Simulation summary

Task: estimate the PBEsol+D3(BJ) result for ordered Ga0.5Al1.5PBi (space group R3m, No. 160) (-0.75% biaxial strain parallel to (0001)).
Answer: atomic volume 24.6 Å³/atom

Q: What does r²SCAN give for InAuCs2H6 (space group Cm, No. 8)?
A: The atomic volume is 22.0 Å³/atom.